Relaxed structures from a DFT study of the aqueous cleavage of the Si-O bond of Si(OH)3-OSO2OH (a cluster model of SiO2 in sulfuric acid) by HO2⁻ (keeping its O-O bond); 3 further explicit waters

They can include metastable forms and fragments. Learned potentials proposed many of the starting structures.

The reactants' complex (11 H, 12 O, 1 S and 1 Si atoms, charge -1, singlet), relaxed in B3LYP-D4 in a continuum of water:
25
pbc="F F F"
O 0.554 -1.526 -1.545
S -0.043 -0.224 -1.836
O -1.497 -0.259 -1.939
O 0.602 0.459 -2.95
O 0.22 0.691 -0.562
Si 1.287 0.72 0.738
O 1.444 -0.776 1.35
O 2.736 1.268 0.275
O 0.643 1.788 1.772
O -0.748 -2.364 1.393
O -0.64 -3.231 0.248
O -2.636 -0.65 0.578
O 3.226 1.272 -2.355
O -1.899 1.266 2.431
H -3.556 -0.953 0.533
H 0.645 -1.358 1.424
H 2.971 1.287 -0.694
H -0.299 1.627 2.063
H -0.178 -2.66 -0.418
H -1.519 -1.773 1.158
H -2.359 -0.481 -0.351
H 2.343 1.029 -2.711
H 3.393 2.168 -2.686
H -2.229 0.628 1.754
H -2.46 2.051 2.333

The products' complex (11 H, 12 O, 1 S and 1 Si atoms, charge -1, singlet), relaxed in B3LYP-D4 in a continuum of water:
25
pbc="F F F"
O 2.809 0.336 -0.09
S 2.119 1.611 0.102
O 2.98 2.772 0.021
O 1.574 1.639 1.59
O 0.927 1.708 -0.767
Si -0.863 -1.539 -1.402
O -1.879 -2.306 -2.418
O -0.171 -0.3 -2.188
O 0.121 -2.679 -0.821
O -1.666 -0.966 -0.031
O -2.72 -0.046 -0.425
O -1.597 2.275 0.172
O -0.123 -0.262 2.148
O 1.826 -2 1.084
H 0.896 0.905 1.778
H -2.404 -1.782 -3.041
H 0.276 0.418 -1.673
H 0.792 -2.452 -0.109
H -2.314 0.848 -0.2
H -0.675 2.178 -0.159
H -1.976 3.004 -0.342
H -0.63 -0.107 2.959
H -0.781 -0.448 1.438
H 1.197 -1.574 1.702
H 2.281 -1.233 0.673

An intermediate (11 H, 12 O, 1 S and 1 Si atoms, charge -1, singlet), relaxed in B3LYP-D4 in a continuum of water:
25
pbc="F F F"
O -4.018 -0.821 -1.072
S -2.588 -0.586 -0.989
O -1.797 -1.831 -0.991
O -2.086 0.382 -1.969
O -2.348 0.064 0.424
Si -0.797 0.487 1.153
O -0.247 1.445 -0.093
O -0.183 -1.036 1.285
O -1.483 1.208 2.464
O 0.934 0.973 2.021
O 1.252 2.367 1.939
O 0.68 -2.037 -2.202
O 1.983 0.265 -1.436
O 2.98 -0.079 1.012
H -0.223 -1.955 -1.817
H -0.843 1.479 -0.866
H -0.636 -1.687 0.719
H -2.451 1.247 2.445
H 0.979 2.58 1.019
H 0.54 -2.103 -3.158
H 1.785 0.489 1.634
H 1.548 -0.565 -1.753
H 1.245 0.782 -1.053
H 2.717 -0.05 0.047
H 3.057 -1.02 1.237

An intermediate (11 H, 12 O, 1 S and 1 Si atoms, charge -1, singlet), relaxed in B3LYP-D4 in a continuum of water:
25
pbc="F F F"
O -3.95 -0.912 -1.191
S -2.528 -0.629 -1.078
O -1.709 -1.865 -1.031
O -2.031 0.292 -2.114
O -2.318 0.081 0.284
Si -0.693 0.541 1.091
O -0.175 1.326 -0.312
O -0.268 -1.053 1.28
O -1.57 1.402 2.212
O 0.816 0.928 1.96
O 0.987 2.346 2.188
O 0.827 -1.951 -2.046
O 1.935 0.234 -1.332
O 3.122 0.003 0.921
H 0.77 -2.044 -3.01
H -0.805 1.268 -1.061
H -0.749 -1.656 0.684
H -2.517 1.478 2.028
H 0.206 2.563 2.733
H -0.111 -1.912 -1.727
H 2.317 0.322 1.413
H 1.534 -0.667 -1.645
H 1.135 0.755 -0.97
H 2.511 0.059 -0.495
H 3.264 -0.909 1.219
